A native oxygen interstitial next to a niobium substitutional on zirconium in monoclinic zirconium dioxide (space group P21/c) (charge -2, spin 1/2, about C1 symmetry, nucleus: Zr with 8 O at 2.08 to 2.52 Å, 3.39 Å from the atom with the most spin) was studied in DD-PBE0 on HSE06 geometries (remark: hardly checked against measurements for such a metal; the isotropic part lacks core polarization), where its Zr-91 spin-dipolar hyperfine constant A_dip (A∥ = A_iso + 2A_dip) equals 0.49 MHz.